Computed values

At the DFT-PBEsol level, μ-phase Ni<sub>6</sub>Ta<sub>7</sub> (10-11) (8.3 Å film) shows a work function of 4.4 eV.
According to r2SCAN+SOC, CuBaGe<sub>3</sub> (100) in No. 107 (9.0 Å film) has a work function of 3.6 eV.